formula  symmetry  case  functional  calculated energy gap [eV]  measured
Ge2Si7Sn  R3m, #160  -  PBEsol  0.00  -
RuAsP  Pmn21  -  PBEsol+DMFT  0.54  RuAsP (phase not stated): optical gap = 0.8 eV (298 K, approximate, sintered powder, diffuse reflectance)
La2RhC  Immm  -  HSE06  0.00  -
Cl3F  Cmc21  -  sX-LDA  3.94  -
Ag4Ga2ScZr  P-6m2, #187  -  HSE06  0.00  -
TaAu  P4/nmm  +2.4% uniaxial strain along [100]  PBEsol  0.00  -
WNbC2  Amm2  -  HSE06  0.00  -
hexagonal WSi2  P6222  -0.5% uniaxial strain along [1-100]  WC  0.00  WSi2 (hexagonal, P6222): band gap = 0.4 eV (film, from temperature dependence of resistivity, resistivity versus temperature)
AuCaSiZn2  I4mm, #107  -  PBEsol  0.00  -
cristobalite-type aluminum phosphate  I-4, #82  uniaxial strain ε = +0.75% along [100]  HSE06  7.49  unstrained AlPO4 (phase not stated): optical gap = 8.1 eV
Cd6S5Se  Pmm2  -  PBEsol  0.82  -
AsRhSe  Pca21, #29  in the unit cell of RhAsS  HSE06  1.57  -